Simulation summary

r2SCAN+rVV10 with HSE06 band edges run on rhombohedral BaB2O4 (11-20)/cubic PbSe (111) stack (remark: this method missed its lab check) finished: conduction band offset ΔEc (positive if lower in PbSe) = 3.10 eV
r2SCAN+rVV10 with HSE06 band edges run on rhombohedral InGaZnO4 (11-20)/tetragonal Pb2ZrTiO6 (110) [perovskite (100)] stack (remark: this method missed its lab check) finished: conduction band offset ΔEc (positive if lower in Pb2ZrTiO6) = -0.83 eV
r2SCAN+rVV10 with HSE06 band edges run on monoclinic HfS3 (001)/cubic PbTe (100) stack (remark: this method missed its lab check) finished: conduction band offset ΔEc (positive if lower in PbTe) = 0.04 eV
DFT-HSE06 run on F-43m ZnS(110) on F-43m SiGe(110), fit 2 (remark: this method missed its lab check) finished: conduction band offset ΔEc (positive if lower in SiGe) = 0.30 eV